r2SCAN+rVV10 run on YZr2NbFe8 in P-4m2 finished: net magnetic moment μ = 1.20 μB per atom
PBEsol+DMFT at 600 K with U = 5 eV, J = 0.7 eV and a fixed double counting, paramagnetic run on YFe2AlC in Cmcm, u: 5.0, j: 0.7, double counting: fixed, bands: pbesol, kelvin: 600 finished: gap in the paramagnetic DMFT spectral function = 0.0 eV, correlation-induced mass enhancement calculated with DMFT = 2.10, DMFT electronic specific heat coefficient per formula unit = 53.2 mJ/(mol K²), largest long-lived local moment along one axis in paramagnetic DMFT = 0.80 Bohr magnetons, maximum DMFT instantaneous local moment √⟨m_z²⟩ = 1.82 Bohr magnetons
DFT-r2SCAN run on Pd3Si in I-4 finished: cell volume per atom = 14.3 Å³ per atom
PBEsol+DMFT at 600 K with a fixed double counting run on Co6Al19 in C2/m finished: magnetic-ion character at the poorer band edge in DMFT, set to 0 if gapless or if a wide band determines the gap = 0.00 %